Calculated properties

- reduced-density amorphous InGaZnO4 (ρ = 5.53 g cm⁻³), Zn atom (bonded to 4 O; 2.93 Å from the defect) at an O vacancy holding two H (charge 0; as two H on metals; the missing O was bonded to 1 In and 2 Ga; nearest metals Ga at 1.6 Å, In at 2.2 Å, Ga at 2.5 Å, Zn at 2.9 Å and Ga at 3.6 Å): DFT (r2SCAN) (remark: not checked against measurements; a learned potential made the glass; with the core hole its sign may differ) Zn 1s binding energy shift in the initial-state approximation, relative to the Zn mean in the pristine film -0.19 eV, initial-state zinc 1s core-electron binding energy minus that of the same atom without the defect -0.11 eV